DFT results

* ordered PbHf0.5Ti0.5O3 (I4mm): r²SCAN (remark: doubtful: it includes the strain energy of another functional's geometry) energy of mixing from PbTiO3 and PbHfO3 in the P4mm structure 7.477 meV/atom